First-principles data

crystal & symmetry & case & method & result \\
\hline
MoLu$_2$O$_6$ & I$\bar{4}$2m & - & DFT (r2SCAN) & nearest neighbours (Mo–O) 1.77 Å; nearest neighbours (Lu–O) 2.23 Å \\
SbTeSe$_3$ & P2$_1$/m & - & r²SCAN+rVV10 & formation energy -0.04 eV/atom \\
CuLaBaTe$_2$S & Cmcm & - & hybrid DFT (HSE06) & electronic permittivity 7.18; refractive index 2.68; birefringence 0.067; reflectance below the gap 0.208; electronic polarisability 28.4 Å³ per formula unit \\
Ga$_2$Mg$_3$Se$_6$ & R3 & calculated at 600 K & r²SCAN+rVV10 & median free path (heat carriers) 38 nm; median speed (heat carriers) 1.8 km/s; median lifetime (heat carriers) 19 ps \\